Calculated properties

Pnnm RuSb2(010) on P42/mnm MgF2(110)
functional: r²SCAN+rVV10
work of separation: 0.28 J/m²
shortest distance across: 2.41 Å
interface dipole: 0.18 eV